Calculated properties

formula & symmetry & method & remark & E$_f$ [eV per atom] \\
\hline
Ba1 Fe1 Hf1 La1 O6 & I$\bar{4}$ & PBEsol & not the ground state & -2.92 \\
Al3 Ga5 S3 Se5 & P3m1 & rev-vdW-DF2 & - & -0.70 \\
Ac2S2Te & P-3m1 & r²SCAN & - & -2.39 \\
Ga5P2AsSb2 & R3m & GAM & doubtful: it includes the strain energy of another functional's geometry & -0.17 \\
In2 O6 Pb1 Zr1 & R3 & BLYP & doubtful: it includes the strain energy of another functional's geometry & -2.07 \\
Hf1 O7 Sn1 Zn3 & I4mm & r²SCAN & - & -1.69 \\
Au2 In2 Sn1 & P3m1 & PBEsol & - & -0.06 \\
cubic lanthanum gallium oxide & - & PBEsol & - & -2.76 \\
N2 Ta1 Ti2 V1 & P4mm & r²SCAN & - & -1.29 \\
Nb3 Ru4 Zn1 & R$\bar{3}$m & HSE06 & - & -0.50 \\
lanthanum lutetium oxide & P2/c & PBEsol & - & -3.48 \\
Rh1 Ta5 & Cmmm & r²SCAN & - & -0.21 \\
C$_4$H$_6$N$_2$S$_2$Si & Pmmn & SevenNet-0+D3(BJ) (machine-learned potential) & - & -0.20 \\
Hg3 Se4 Sn1 & I$\bar{4}$2m & MS-PBEl & doubtful: it includes the strain energy of another functional's geometry & -0.15 \\
Co2 Ge1 Si3 & Pn$\bar{3}$m & MACE-MPA-0 (machine-learned potential) & - & -0.38 \\
Ni3 Sr2 & P$\bar{3}$m1 & SevenNet-l3i5 (machine-learned potential) & - & -0.12 \\